DFT-r2SCAN gives a Zn atom (bonded to 4 O; 3.91 Å from the defect) at interstitial H (charge -1; as a hydroxyl; nearest metals Ga at 2.3 Å, Ga at 2.5 Å, Ga at 2.5 Å, Zn at 3.0 Å and Zn at 3.5 Å) in amorphous gallium zinc oxide with an atomic Ga:Zn ratio of 1:2 (remark: such values missed their lab check; a learned potential made the glass; metals trap two of the electrons, and in HSE06 such forms are almost never as stable as charge +1) a ⁶⁷Zn quadrupolar coupling constant C_Q of -12.9 MHz and a ηQ of 0.52.
r2SCAN ΔSCF on r2SCAN+rVV10 geometries gives a surface Si atom (bonded to 4 N; 0.6 Å below the adsorbate-free surface's top heavy atom; one of 3 alike) beside intact adsorbed EtOH on bare β-Si3N4(10-10) (coverage 0.76 per nm²) (remark: its lab check passed, but had no case like this; a bond of the surface opens) a binding energy Eb of the silicon 2p3/2 level with respect to the vacuum level of the surface without adsorbates (calibrated to one measured line) of 108.29 eV, a silicon 2p3/2 core-electron binding energy shift (ΔCEBE) from the same level in the substrate of 0.90 eV, an initial-state component of the Si 2p3/2 binding energy shift with respect to the substrate line of 0.99 eV and a final-state contribution to the Si 2p3/2 core-level shift relative to the substrate peak of -0.09 eV.
r2SCAN on HSE06 geometries gives the fluorine-germanium pair (F_O–Ge_La) in A-type lanthanum sesquioxide (charge -1, spin 1/2, on the O site with 4 La at a mean 2.39 Å, about C1 symmetry, nucleus: Ge with 2 O at 1.93 to 1.99 Å and 1 La at 3.24 Å, part of the defect and with the most spin) (remark: this charge is never the stable one; the isotropic part lacks core polarization) a ⁷³Ge isotropic HF parameter a of 35.7 MHz and an anisotropic ⁷³Ge hyperfine coupling constant b (A∥ = a + 2b) of -26.6 MHz.
HISS predicts that antimony at the yttrium position in cubic yttrium sesquioxide (on the Y site with 6 O neighbours at a mean 2.28 Å, net spin 1 μB at charge -3 and 0 μB at charge -4) (remark: it has rearranged away from the named sites; one charge is never the lowest (negative U); the same atoms are lower as another defect; this method missed its lab check) has a (3-/4-) charge transition level above the VBM of 5.70 eV and a (3-/4-) charge transition level below the CBM of 0.72 eV.
binary-encounter-Bethe (BEB) theory on G0W0 levels//ωB97X-D3(BJ) gives gaseous Mo(cod)(CO)3 (name: tricarbonyl(1,5-cyclooctadiene)molybdenum) (remark: not checked against measurements) a peak total electron-impact ionisation cross-section of 37.4 Å² and an electron ionization (EI) cross-section peak energy of 76 eV.
HSE06 ΔSCF on r2SCAN+rVV10 geometries predicts that an F atom (bonded to Hf of the surface) of reacted NF3 (split into FNO (with O from the slab, with no bond to the surface) and 2 × F (on Hf)) on hydroxylated monoclinic HfO2(-111), with 2.3 terminal OH, 2.3 bridging OH and 2.3 H2O per nm² (coverage 0.76 per nm²) (remark: not checked against measurements; other products may be lower) has an EB(F 1s) − EB(F 1s, F bonded to N in NF3 gas) of -6.35 eV.
rev-vdW-DF2 gives the band of the C-N stretch of N bonded to C and Mo (mixed with the Mo-N stretch of N bonded to C and Mo; the higher in wavenumber of 2 such; one mode per cell) at the reacting site after the step O-H* + Mo(NtBu)2(NMe2)2 → O-Mo(NtBu)2(NMe2)* + HNMe2 on (101) surface of α-cristobalite SiO2 with 4.9 Q³ silanols/nm² (1.6 nm² cell) (remark: not checked against measurements; the product may have lower forms) a per-cell infrared absorption intensity for light polarized normal to the surface of 4.0 km/mol.
DFT (LDA) predicts that the perovskite modification of GdScO3 ((111) film at +2% biaxial strain, space group P21/c, pseudocubic axes a ≤ b ≤ c, single domain at 0 K and fixed strain) (remark: not checked against measurements) has an avg. static dielectric constant κ of 24.4, an out-of-plane ε(0) of 25.7, a static εr (E ∥ a) of 22.7, a static relative permittivity along the b axis of 22.7 and a c-axis static κ of 28.0.
HISS predicts that rhodium at the titanium position in rutile titanium(IV) oxide (P42/mnm) (net spin 3 μB at charge +2 and 2 μB at charge +1) (remark: depends on the cell's size; the host also self-traps holes; such values missed their lab check) has a vertical excitation energy from the VBM to the defect level, initial charge state +2 of 1.56 eV.
harmonic transition-state theory on r2SCAN+rVV10//rev-vdW-DF2 gives the NiSi(010) surface step SiClCH₃(ad) → SiCH₃(ad) + Cl(ad) (Ni/Si-terminated, cell edges b < a < c) (remark: the same calculation in rev-vdW-DF2 missed its lab check on barriers; the surface itself rearranges; the barrier may be too low, as DFT didn't follow the whole path) a log10(kf/s⁻¹) at 200 °C of 7.0, a log10(kf/s⁻¹) at 300 °C of 8.0, a log10(kf/s⁻¹) at 400 °C of 8.7 and a log10 of the site-normalized backward rate constant in s⁻¹ at unit coverages, 300 °C of 5.2.
DD-PBE0 on HSE06 geometries gives the arsenic-nitrogen pair (As_Ge–N_O) in rutile germanium(IV) oxide (charge +1, spin 1/2, about Cs symmetry, nucleus: Ge with 5 O at 1.85 to 1.94 Å and 1 N at 1.93 Å, 1.93 Å from the atom with the most spin) an e²qQ/h of ⁷³Ge of 31.4 MHz and a net unpaired spin inside the atomic Voronoi polyhedron of -0.007 electrons.
rev-vdW-DF2 predicts that the reaction SiH4* + F* → SiH3* + HF* on the Si/Ti-terminated Ti5Si3(0001) surface (remark: this method missed its lab check; the program warned about an electronic state; a lower path, on which other bonds change too, may exist; a much lower path may exist) has an ETS − EIS, with the reactants adsorbed separately as the initial state of 3.05 eV.